First-principles data

| Formula | Symmetry | System | experiment | Method | Remark | Result |
|---|---|---|---|---|---|---|
| tetragonal TiNbO4 | No. 119 | - | - | PBE | - | magnetic moment 0.1 μB/atom |
| Ta2Nb3CN4 | I4/mmm | - | - | r2SCAN | doubtful: the k-mesh, or the interpolation on it, may be too coarse | electronic DOS in a window of about ±0.2 eV centered on the Fermi energy 0.392 states/eV per atom |
| monoclinic zirconium(IV) oxide | No. 14 | (010) slab, 7.8-Å-thick slab | ZrO2 (phase not stated): electron affinity = 2.5 eV | PBEsol | - | conduction band minimum below the vacuum level 1.5 eV |
| tetragonal TiGeSb | No. 129 | (100) slab, 3.7-Å-thick slab | - | PBEsol | - | E_surf 1.3 J/m^2 |
| rhombohedral ScZnAlO4 | No. 160 | - | - | PBEsol | - | formation energy -2.8 eV atom⁻¹ |
| SnSi5 | Imm2 | (010) surface, 5.9 Å film, hydrogen-capped | - | PBEsol | - | E_vac − E_VBM 4.3 eV |
| hexagonal dipalladium silicide | - | (10-10) slab, 11.1-Å-thick slab | Pd2Si (P-62m): work function = 5.1 eV (approximate mid-value of reported values) | LDA | - | vacuum work function 5.1 eV |
| tetragonal copper monoxide | No. 131 | - | CuO (monoclinic, C2/c): formation enthalpy = -157.3 kJ/mol | PBE | - | formation energy -0.6 eV atom⁻¹ |